Simulation summary

compound  case  method  remark  energy of adsorption before reaction (negative = favourable) [eV]  product energy minus the sum of the isolated reactant energies [eV]  reaction energy from separated reactants to product at the most favorable site found [eV]
OH-functionalized amorphous SiO2 at 4.1 OH/nm²  etch step (*O)3SiF + Cl2(g) → (*O)2SiClF + *OCl (Cl2 breaking the Si-O back bond), at the Si atom initially bonded to one F (1.59 Å) and three O (1.60, 1.63, 1.63 Å), 1.63 Å bond cleaved, 1.45 nm² surface cell  RPBE//r²SCAN+rVV10  not checked against measurements; one patch of a glass that a learned potential made; one site of one small amorphous model; the reference surface relaxed to a lower form; the surface is metastable, as it has a lower form  0.04  1.01  0.77